We ran EV93 on cubic SnC7 (P-43m) and found that its harmonic mean of the directional hole effective masses is 0.364 mₑ.
We ran r²SCAN on InB4NAs4 (R3m) and found that its a-axis lattice constant is 3.414 angstrom, its unit cell dimension c is 42.16 angstrom, its density ρ is 5.521 g/cc and its nearest-neighbor distance averaged over all atoms is 1.974 angstrom.